First-principles data

Crystal	System	Method	Remark	Core-level C 1s binding energy (from the Fermi level, calibrated to one measured line) [eV]
adsorbate-free W (110) facet	C atom (bonded to H and 2 C, and to 2 W of the surface) of intact adsorbed ZrCp(NMe2)3, adsorption density 0.88 nm⁻²	RPBE ΔSCF on r2SCAN+rVV10 geometries	its lab check passed, but had no case like this; partly dissociated, with a bond stretched by over 18%	284.64